First-principles data

the reaction WH2Cp2(g) + 4 CH3OH(g) → W(s) + 5 C2H4(g) + 4 HCHO(g) by CCSD(T) with measured sublimation enthalpies => ΔrH(298 K) 3.68 eV
a 3-atom Ti cluster on TiN(111), with a full layer of NH in the places of the next N, lowest form found, including any reaction with the surface by r2SCAN+rVV10 (remark: this method missed its lab check; it reacts with the surface, and a lower structure may well be missing; an idealized termination) => energy per atom to break the cluster up completely into isolated adatoms on the surface 0.44 eV
c-BN, complex of H at an interstitial site and a B monovacancy (H_i–V_B), charge -1, spin 1/2, about Cs symmetry, nucleus: N with 4 B at 1.56 to 1.58 Å, 2.43 Å from the atom with the most spin, mean of 2 alike by DFT-HSE06 => smallest-magnitude principal value of the ¹⁴N hyperfine tensor 5.06 MHz, principal component of A(¹⁴N) with the second-largest magnitude 5.12 MHz, principal ¹⁴N hyperfine coupling constant of largest magnitude 13.5 MHz, core spin-polarisation contribution to the ¹⁴N Fermi contact term -2.57 MHz
silicon (001) (clean, 2x1 reconstruction), gain peak (mostly the Ge-H stretch of GeH bonded to three Si) in the infrared difference spectrum (after less before, reacting groups only, field normal to the surface, 20 cm-1 line width) of the step H2O(g) → OH* + H* (at the two atoms of one dimer (bare Si and bare Ge)), 2.4 nm² cell by r2SCAN+rVV10 (remark: not checked against measurements; the product may have lower forms) => IR band strength gained per cell, quoted for a single line with the same peak height 24 km/mol